DFT results

1. Re diffusion along the coincidence interface of Mo(001) with TiN(001), 8:9 supercell match, relative rotation 45°, with the strain (-0.7% and -0.7%) applied to TiN: RPBE (remark: the same calculation in r2SCAN missed its lab check; an idealized interface) activation energy for diffusion along [010] (including any defect formation energy) 2.90 eV, activation energy for diffusion along [-100] (including any defect formation energy) 2.90 eV, minimum activation energy over directions, referenced to bulk diffusion -1.15 eV, activation enthalpy of s·δ·Dgb relative to volume diffusion, lowest-energy direction -1.81 eV
2. H diffusion along the Σ3(111)[1-10] symmetric tilt GB in bcc W: DFT-PBEsol (remark: the same calculation in r2SCAN missed its lab check) activation energy for diffusion along [1-10] (including any defect formation energy) 0.81 eV, activation energy for diffusion along [11-2] (including any defect formation energy) 0.81 eV, minimum activation energy over directions, referenced to bulk diffusion 0.61 eV, activation enthalpy of s·δ·Dgb relative to volume diffusion, lowest-energy direction -0.60 eV
3. intergranular nitrogen diffusion along the Σ3(112)[1-10] symmetrical tilt boundary in fcc copper: DFT-PBEsol (remark: the same calculation in r2SCAN missed its lab check) activation energy for diffusion along [1-10] (including any defect formation energy) 0.33 eV, minimum activation energy over directions, referenced to bulk diffusion -0.75 eV, activation enthalpy of s·δ·Dgb relative to volume diffusion, lowest-energy direction -1.12 eV
4. Nb grain-boundary diffusion in fcc Ir along the Σ5 (210)[001] symmetric tilt boundary: RPBE (remark: the same calculation in r2SCAN missed its lab check) activation energy for diffusion along [001] (including any defect formation energy) 2.77 eV
5. Cl diffusion along the coincidence interface of Ir(111) with N-terminated wurtzite AlN(000-1), 4:3 supercell match, relative rotation 30°, with the strain (1% and 1%) applied to AlN: DFT-PBEsol (remark: the same calculation in r2SCAN missed its lab check; an idealized interface) activation energy for diffusion along [-101] (including any defect formation energy) 1.50 eV, activation energy for diffusion along [1-21] (including any defect formation energy) 1.50 eV, minimum activation energy over directions, referenced to bulk diffusion -1.97 eV, activation enthalpy of s·δ·Dgb relative to volume diffusion, lowest-energy direction -4.87 eV
6. N diffusion along the Σ13 (31-40)[0001] symmetric tilt grain boundary in hcp Ru: DFT-PBEsol (remark: the same calculation in r2SCAN missed its lab check) activation energy for diffusion along [0001] (including any defect formation energy) 0.58 eV, activation energy for diffusion along [5-720] (including any defect formation energy) 1.91 eV, minimum activation energy over directions, referenced to bulk diffusion -0.48 eV, activation enthalpy of s·δ·Dgb relative to volume diffusion, lowest-energy direction -2.06 eV
7. Cu self-diffusion along the coincidence interface of Cu(111) with N-terminated TiN(111), 4:3 supercell match, relative rotation 30°, with the strain (-2.4% and -2.4%) applied to TiN: RPBE (remark: the same calculation in r2SCAN missed its lab check; an idealized interface) activation energy for diffusion along [-101] (including any defect formation energy) 0.51 eV, activation energy for diffusion along [1-21] (including any defect formation energy) 0.51 eV
8. Sb grain-boundary diffusion in fcc Rh along the Σ5 (210)[001] symmetric tilt boundary: RPBE (remark: the same calculation in r2SCAN missed its lab check) activation energy for diffusion along [001] (including any defect formation energy) 1.82 eV, activation energy for diffusion along [1-20] (including any defect formation energy) 2.36 eV, minimum activation energy over directions, referenced to bulk diffusion -1.30 eV, activation enthalpy of s·δ·Dgb relative to volume diffusion, lowest-energy direction -2.01 eV
9. O diffusion along the coincidence interface of Ir(111) with two sheets of graphene, supercell with 13:16 surface unit cells, rotation angle 13.9°, in-plane strains in graphene of -0.5% and -0.5%: RPBE+D4 (remark: the same calculation in r2SCAN missed its lab check; an idealized interface) activation energy for diffusion along [-101] (including any defect formation energy) 0.76 eV, activation energy for diffusion along [1-21] (including any defect formation energy) 0.76 eV, minimum activation energy over directions, referenced to bulk diffusion -1.66 eV, activation enthalpy of s·δ·Dgb relative to volume diffusion, lowest-energy direction -6.00 eV
10. interphase-boundary diffusion of Zn along the coincidence-matched Cu(111)/Ru(0001) interface, surface cell ratio 13:12, misorientation 16.1°, Ru strain ε1 = -2.7%, ε2 = -2.7%: DFT-PBEsol (remark: the same calculation in r2SCAN missed its lab check; an idealized interface) activation energy for diffusion along [-101] (including any defect formation energy) 1.66 eV, activation energy for diffusion along [1-21] (including any defect formation energy) 1.66 eV, minimum activation energy over directions, referenced to bulk diffusion -0.35 eV, activation enthalpy of s·δ·Dgb relative to volume diffusion, lowest-energy direction -0.47 eV
11. interphase-boundary diffusion of C along the coincidence-matched Rh(111)/Ti(0001) interface, surface cell ratio 16:13, misorientation 13.9°, Ti strain ε1 = 1.6%, ε2 = 1.6%: DFT-r2SCAN (remark: this method missed its lab check; an idealized interface; metastable, as the host can rebuild around the defect; the defect probably lies lower away from the interface) activation energy for diffusion along [-101] (including any defect formation energy) 0.77 eV, activation energy for diffusion along [1-21] (including any defect formation energy) 0.77 eV, minimum activation energy over directions, referenced to bulk diffusion -0.84 eV, activation enthalpy of s·δ·Dgb relative to volume diffusion, lowest-energy direction -1.43 eV